First-principles data

| Compound | Space group | System | Theory | Remark | Result |
|---|---|---|---|---|---|
| P42/nmc-phase Hf₀.₅Zr₀.₅O₂ with 6.25% La and 6.25% Y cation substitution, compensated by vacancies on 3.12% of the O sites | - | stress-free, one quasi-random Hf14Zr14La2Y2O62 cell | r²SCAN+rVV10 | this method missed its lab check | mean static permittivity (at fixed strain) 38.2; lowest principal static permittivity (at fixed strain) 25.5; middle principal static permittivity (at fixed strain) 42.0; highest principal static permittivity (at fixed strain) 47.2 |
| bilayer of GaSe-type Ga2SSe (S-Ga-Ga-Se from the bottom) on GaSe in AbbA CbbC stacking | - | sites lettered from the bottom, anions in capitals, strained to a common lattice | optB86b-vdW | not checked against measurements | valence band maximum relative to the vacuum above -5.543 eV; conduction band minimum relative to the vacuum above -4.100 eV |
| amorphous oxide with a metal composition of In:Ga:Zn = 1:1:2 | - | O atom (bonded to 3 In and 1 Zn; 3.17 Å from the defect) at an O vacancy (charge 0; the missing O was bonded to 2 In, 1 Ga and 1 Zn; nearest metals Ga at 1.6 Å, In at 1.9 Å, Zn at 2.3 Å, In at 2.7 Å and Ga at 3.0 Å) | HSE06 on r²SCAN geometries | such values missed their lab check; a learned potential made the glass; includes a lasting rearrangement of the glass | quadrupole coupling C_Q of ¹⁷O 3.34 MHz |
| gas-phase reaction MoCp2H2 → MoCp2 + H2 | - | - | ωB97M-V//PBE0-D3(BJ) | not checked against measurements | Gibbs energy of reaction at 500 K and 1 bar 34 kJ/mol; Gibbs energy of reaction at 700 K and 1 bar 6 kJ/mol |
| ordered Ga₀.₂₅Al₀.₇₅P | P4̄3m | Sb-on-Al substitution, an ordered alloy | r2SCAN | - | Bader charge of the Sb atom (defect charge +2) 0.87 e; Bader charge of the Sb atom (defect charge +1) 0.81 e; Bader charge of the Sb atom (defect charge 0) 0.77 e |
| rock salt Zn0.67Mg0.33O with Se on 8.33% of the anion sites | - | stress-free, one quasi-random Zn32Mg16O44Se4 cell | r²SCAN+rVV10 | this method missed its lab check | energy relative to the wurtzite phase 139.6 meV per formula unit |
| MgZnSe2 | P-4m2 | Y on Zn's site, an ordered alloy | r²SCAN+rVV10 with HSE06 band edges | this method missed its lab check | highest stable charge 1 e; lowest stable charge 0.00 e |
| amorphous HfO2 with 6.7 OH per nm² | - | band of the antisymmetric Hf-O stretch of OH bonded to two Hf (mixed with the bend of OH bonded to two Hf; the higher in wavenumber of 2 such; one mode per cell) at the reacting site before the step O-HfCl3* + H2O → O-HfCl2(OH)* + HCl (earlier: HfCl4 binds at O-H and loses Cl as HCl), 1.2 nm² cell | r²SCAN+rVV10 | such values missed their lab check in r2SCAN+rVV10; one small patch, and a learned potential made the glass; less sure, as it couples to atoms that were held | harmonic wavenumber 621 cm-1 |
| aqueous species Mo(C₂H₆O₇P₂)(H₂O)₄⁺ | - | octahedral, quartet, ligand bound by 2 phosphoryl O, protonated at alcohol O and phosphoryl O ×2; ligand, in any protonation state: 1-hydroxyethane-1,1-diphosphonate | B3LYP-D4/C-PCM with no outer waters | - | highest harmonic wavenumber 3794 cm-1 |
| reaction AlH3(N(CH3)3)* → AlH2(N(CH3)3)* + H* on Al-terminated Al3Ti(110) precovered with 15.0 F per nm² | - | 1.4 nm² cell | harmonic transition-state theory on optB88-vdW//rev-vdW-DF2 | the same calculation in rev-vdW-DF2 missed its lab check on clean surfaces' barriers; the layer has a lower arrangement that the search missed; the barrier may be far too high, as the path may not begin at the reactant's lowest pose; the surface itself rearranges; counts from the reactant's rearranged layer; the top may be too high, as its layer is in a higher form than the reactant's; may include a further rebuilding of the surface; any barrier to entering the layer is left out; may be too fast, as any rise to the separated fragments isn't counted | log10 of the reaction probability per collision from the gas (300 °C, if the layer doesn't block it) -5.4 |
| (0001) surface of ruthenium, initially bare, with 1.3 oxygen atoms added per square nanometer | - | recoil ejection of RuO from the surface, kick along the outward normal to the group RuO as a whole with ligands that it shared with its neighbours, which has 9 Ru-Ru and 2 O-Ru bonds to the surface and whose Ru lies 1.09 Å below the highest atom, 0.76 nm² cell at 0 K | r²SCAN molecular dynamics | not checked against measurements | outward kinetic energy left to the Ru once it has escaped (estimated after a recoil of 10.3 eV) 0.54 eV; outward kinetic energy left to the Ru once it has escaped (estimated after a recoil of 11.77 eV) 1.77 eV; outward kinetic energy left to the Ru once it has escaped (estimated after a recoil of 14.23 eV) 3.23 eV |
| Hf(NH3)Cp2Cl2 adsorbed on Hf/N-terminated HfN(100) | - | - | r²SCAN+rVV10//rev-vdW-DF2 | the same calculation in rev-vdW-DF2 missed its lab check; some starts fell apart, so it may be short-lived | formation energy (against Hf(s), CH4(g), HCl(g), NH3(g) and H2(g)) 5.27 eV |
| bare Si(001)-2×1 capped with three atomic layers of Ge | - | reaction SiH4(g) → SiH3* + H* (dissociative adsorption) at the two atoms of one dimer (bare Ge and bare Ge), 2.36 nm² cell | transition-state theory on HSE06-D3(BJ)//r²SCAN+rVV10 | r2SCAN+rVV10 missed its lab check on barriers | log10 of the rate constant of crossing the barrier in s⁻¹ (from the adsorbed state, 800 °C) 8.5; log10 of the rate constant of crossing the barrier in s⁻¹ (from the adsorbed state, 1000 °C) 9.1 |
| the second intermediate in the aqueous cleavage of the Si-Si bond of SiH2(OH)-SiH3 (a cluster model of silicon) by F⁻ with NH4⁺ | - | 3 further explicit waters, etchant at 1 mol/L, its parts already together, associative path; at this point: with the bond broken and a new group on the center | B3LYP-D4/C-PCM | - | Si-Si distance (bond to the leaving group) 4.167 Å; Si-F distance (new bond) 1.637 Å; angle between the new bond and the bond to the leaving group 93 degrees |
| adsorbate-free Si(100) with tilted dimers in a p(2×2) arrangement | - | gain peak (mostly the symmetric C-H stretch of CH3 bonded to N) in the infrared difference spectrum (after less before, reacting groups only, field normal to the surface, 20 cm-1 line width) of the step HfCp(NMe2)3 → Hf(C5H5)(NMe2)2* + NMe2*, 1.2 nm² cell | r²SCAN+rVV10 | not checked against measurements; the product may have lower forms | infrared intensity gained (per cell, as that of one line of the same height) 62 km/mol |
| amorphous Al₂O₃ with 7.2 F atoms/nm² | - | C atom (bonded to 2 H, C and Ga; one of 2 alike) of intact adsorbed GaEt3, coverage 0.90 per nm² | r²SCAN+rVV10 | one small patch, and a learned potential made the glass; the surface is metastable, as it has a lower form; a bond of the surface opens | shortest bond length C-H 1.09 Å; longest bond length C-H 1.10 Å; bond length C-C 1.53 Å; bond length C-Ga 1.95 Å; height above the adsorbate-free surface's top heavy atom 0.7 Å |